First-principles data

the gas-phase ligand exchange MoH2Cp2 + SiH2Cl2 → MoHCp2Cl + SiH3Cl / ωB97X-D3(BJ) / ΔSr(T = 298 K, P = 1 bar): -2.0 J/(mol K) / zero-point energy difference (products minus reactants): 0.5 kJ mol⁻¹
gas-phase reaction Si(OCH3)3(CH2CH2CH3) + Si(O)(OSiH3)3 → Si(OCH2)(OCH3)2(CH2CH2CH3) + Si(OH)(OSiH3)3, second reactant: a molecular model of a non-bridging oxygen, which is an Si-O radical; surface modeled: silica / ωB97X-D3(BJ) / ΔSr(T = 298 K, P = 1 bar): -5.2 J/(mol K) / zero-point energy difference (products minus reactants): -6.4 kJ mol⁻¹
gas-phase reaction Hf(CH3)2Cp2 + Si(OH)(NH2)3 → Hf(OSi(NH2)3)(CH3)Cp2 + CH4, second reactant: a molecular model of a silanol on nitride; surface modeled: silicon nitride / ωB97X-D3(BJ) / ΔSr(T = 298 K, P = 1 bar): -54.2 J/(mol K) / zero-point energy difference (products minus reactants): 1.8 kJ mol⁻¹
gas-phase insertion pathway from SiH3N(CH3)2 + SiH2 to CH3N(CH3)SiH2SiH3 / ωB97X-D3(BJ) / ΔSr(T = 298 K, P = 1 bar): -147.2 J/(mol K) / zero-point energy difference (products minus reactants): 14.0 kJ mol⁻¹
gas-phase abstraction from ScCl3 by SiCl3 to form ScCl2 and SiCl4 / ωB97X-D3(BJ) / ΔSr(T = 298 K, P = 1 bar): -30.5 J/(mol K) / zero-point energy difference (products minus reactants): 1.7 kJ mol⁻¹
the gas-phase protolysis IrH(CO)4 + N2H4 → Ir(NH2NH)(CO)4 + H2 / ωB97X-D3(BJ) (remark: a species has a lower, rearranged form) / ΔSr(T = 298 K, P = 1 bar): -35.4 J/(mol K) / zero-point energy difference (products minus reactants): -21.8 kJ mol⁻¹
gas-phase reaction SiCl3(CH2CH2CH3) + Si(OSiH3)3 → SiCl2(CH2CH2CH3) + SiCl(OSiH3)3, second reactant: a molecular model of an E′ centre, which is a threefold Si with an unpaired electron; surface modeled: silica / ωB97X-D3(BJ) / ΔSr(T = 298 K, P = 1 bar): 5.5 J/(mol K) / zero-point energy difference (products minus reactants): 1.5 kJ mol⁻¹
homogeneous gas-phase protolytic reaction between Al(C2H5)3 and HCOOH producing Al(C2H5)2(HCOO) and C2H6 / ωB97X-D3(BJ) / ΔSr(T = 298 K, P = 1 bar): -36.0 J/(mol K) / zero-point energy difference (products minus reactants): 5.1 kJ mol⁻¹
the gas-phase reaction HfCpCl3 + SiF(OH)(OSiH3)2 → Hf(OSiF(OSiH3)2)CpCl2 + HCl, second reactant: a molecular model of a silanol beside a fluoride; surface modeled: silica / ωB97X-D3(BJ) / ΔSr(T = 298 K, P = 1 bar): -60.2 J/(mol K) / zero-point energy difference (products minus reactants): -8.9 kJ mol⁻¹
the gas-phase reaction CH3C(O)OH + SiCl(OSiH3)3 → HCl + Si(OSiH3)3(OC(O)(CH3)), second reactant: a molecular model of a chloride; surface modeled: silica / ωB97X-D3(BJ) / ΔSr(T = 298 K, P = 1 bar): -56.2 J/(mol K) / zero-point energy difference (products minus reactants): -8.7 kJ mol⁻¹
gas-phase abstraction from TaCl5 by CH3 to form TaCl4 and CH3Cl / ωB97X-D3(BJ) / ΔSr(T = 298 K, P = 1 bar): 23.3 J/(mol K) / zero-point energy difference (products minus reactants): 17.2 kJ mol⁻¹
gas-phase reaction WF6 + Si(NH2)3 → WF5 + SiF(NH2)3, second reactant: a molecular model of a K centre, which is a threefold Si with an unpaired electron; surface modeled: silicon nitride / ωB97X-D3(BJ) (remark: the pair has a much lower bound form, so the molecule may stay on the site instead) / ΔSr(T = 298 K, P = 1 bar): 32.6 J/(mol K) / zero-point energy difference (products minus reactants): 1.7 kJ mol⁻¹
gas-phase protolysis Pt(acac)2 + CH3OH → Pt(CH3O)(acac) + Hacac, Hacac: acetylacetone (enol), acac: acetylacetonate / ωB97X-D3(BJ) / ΔSr(T = 298 K, P = 1 bar): 55.9 J/(mol K) / zero-point energy difference (products minus reactants): -2.9 kJ mol⁻¹
the gas-phase protolysis TiI4 + (CH3)2NNH2 → Ti(CH3N(CH3)NH)I3 + HI / ωB97X-D3(BJ) / ΔSr(T = 298 K, P = 1 bar): -5.7 J/(mol K) / zero-point energy difference (products minus reactants): -15.0 kJ mol⁻¹
homogeneous gas reaction in which MoOCl4 and AlH3 swap ligands to yield MoH(O)Cl3 and AlH2Cl / ωB97X-D3(BJ) / ΔSr(T = 298 K, P = 1 bar): 31.3 J/(mol K) / zero-point energy difference (products minus reactants): 7.2 kJ mol⁻¹
formation of Rh(SiH2Cl)Cl2(CO)2 from RhCl(CO)2 and SiH2Cl2 by gas-phase oxidative addition / ωB97X-D3(BJ) / ΔSr(T = 298 K, P = 1 bar): -172.6 J/(mol K) / zero-point energy difference (products minus reactants): 4.4 kJ mol⁻¹